1. brownmillerite Sr2In2O5 in Ima2, Sn on In's site, site 4a at 0 0 0.49: HSE06 transition level above valence band (+1/0) 2.28 eV, transition level below conduction band (+1/0) 0.03 eV
2. cubic Na2S, Ca(Na): DD-RSH-CAM transition level above valence band (+1/0) 4.83 eV, transition level below conduction band (+1/0) 0.11 eV
3. HfSiO4 in I41/amd, F on O's site next to a vacancy of Si: r²SCAN (remark: the host may rearrange around F_O–v_Si(+2); a lower state of F_O–v_Si(+2) may be missing; F_O–v_Si(+1) can rearrange into a lower defect; the host may rearrange around F_O–v_Si(+1); F_O–v_Si can rearrange into a lower defect) transition level above valence band (+2/+1) 0.41 eV
4. 2H-WSe2 in P63/mmc, #194, (P(Se)–Vac(W)) defect complex: r²SCAN (remark: P_Se–v_W can rearrange into a lower defect) transition level above valence band (-1/-2) 0.80 eV
5. beta-Mg2P2O7 in C2/m, O vacancy, site 2c at 0 0 0.5: HSE06 (remark: further charges may be stable) transition level above valence band (+2/0) 2.87 eV, transition level below conduction band (+2/0) 4.63 eV
6. P2 S6 Sr2 in P21/c, #14, H(i): HSE06 transition level above valence band (+1/-1) 2.33 eV, transition level below conduction band (+1/-1) 1.94 eV
7. Bi7 Nb3 O18 in P1, #1, Nb(i): HSE06 transition level above valence band (+5/+1) 2.90 eV, transition level below conduction band (+5/+1) 0.35 eV
8. alpha-Al2O3 in R-3c, Mg on Al's site next to Y on Al's site: HSE06 transition level above valence band (+2/+1) 0.10 eV, transition level below conduction band (+2/+1) 8.01 eV, transition level above valence band (+1/0) 0.40 eV, transition level below conduction band (+1/0) 7.70 eV, transition level above valence band (0/-1) 1.09 eV, transition level below conduction band (0/-1) 7.02 eV
9. ScSiSe3 in R-3, Sb on Se's site: HSE06 (remark: further charges may be stable) transition level above valence band (+3/+1) 0.47 eV, transition level below conduction band (+3/+1) 1.57 eV, transition level above valence band (+1/0) 0.79 eV, transition level below conduction band (+1/0) 1.25 eV, transition level above valence band (0/-1) 1.33 eV, transition level below conduction band (0/-1) 0.71 eV
10. As1 Sb1 Sn1 Zn1 in Cc, #9, C(As): HSE06 transition level above valence band (0/-1) 0.01 eV, transition level below conduction band (0/-1) 0.50 eV
11. As3 Be2 P1 Sn2 in C2, #5, Sb(Sn): r2SCAN with HSE06 band edges transition level above valence band (+1/0) 0.96 eV, transition level below conduction band (+1/0) 0.41 eV
12. Mg1 Te2 Zn1 in P-4m2, #115, Al(Mg): HSE06 (remark: further charges may be stable) transition level above valence band (+1/-1) 2.49 eV, transition level below conduction band (+1/-1) 0.05 eV
13. Ge3TeSe2 in P3m1, Se vacancy, site 1c at 2/3 1/3 0.12: r2SCAN+rVV10 with HSE06 band edges (remark: further charges may be stable) transition level above valence band (+2/0) 0.34 eV, transition level below conduction band (+2/0) 0.35 eV
14. P4 Zn1 in P41212, #92, N(P), site 8b at 0.01 0.9 0.13: r2SCAN with HSE06 band edges (remark: further charges may be stable) transition level above valence band (0/-2) 1.55 eV, transition level below conduction band (0/-2) 0.01 eV
15. Cs1 Po2 Sb1 in P21/c, #14, Cs(i): HSE06 transition level above valence band (+1/0) 0.75 eV, transition level below conduction band (+1/0) 0.00 eV
16. Bi1 Sb1 Te3 in R3m, #160, N(Te), site 3a at 0 0 0.82: r2SCAN+rVV10 with HSE06 band edges transition level above valence band (0/-1) 0.00 eV, transition level below conduction band (0/-1) 0.64 eV